Calculated properties

an In dangling bond (backed by two As and one O) with Si in place of the In near the interface of HfO2 on In-terminated InAs(001) (0.2 Å into the InAs from interface 1, its upper cation-terminated (001) face against HfO2) was studied in HSE06 hybrid DFT (remark: one site in one model; shallow levels aren't counted), where its stable charge state q for EF anywhere in the InAs band gap equals 1 e.